Within HSE06+D3, a nanosheet of monoclinic Sb<sub>6</sub>Se<sub>2</sub>Te<sub>7</sub> (Cm, #8) (thickness 1 layer) (remark: doubtful) is found to have an electron affinity of 4.1 eV.
hexagonal Zr<sub>2</sub>Co<sub>3</sub>Al (P6<sub>3</sub>/mmc, #194) was studied in EAM (force field), where its minimum optical phonon frequency ω<sub>min</sub> at the Γ point (imaginary modes negative) equals 75.00 cm⁻¹.
Within r²SCAN, the (001) surface of Hf2Sb (I4/mmm) (4.7 Å film) is found to have a ⟨d<sub>NN</sub>⟩ of 2.888 angstrom, a slab thickness between the outermost nuclei of 2.845 angstrom and a shortest interatomic contact of 2.845 angstrom.
A sulfur-for-phosphorus substitution (S<sub>P</sub>) in rhombohedral Li<sub>2</sub>SrAg<sub>2</sub>P<sub>2</sub> (R-3m, #166) (1 out of 8) was studied in PET-MAD-S 1.6 (machine-learned potential), where its energy of substitution equals -0.7 eV.